formula, symmetry, case, theory, Bader charge of Fe [e], magnetic moment of Fe [μB], relaxation volume [Å³], shortest Fe-Mo distance [Å]
Mo₂C, "Pbcn, #60", Fe incorporated on the C sublattice (FeC), DFT (r2SCAN), -0.53, 0, 8.2, 2.14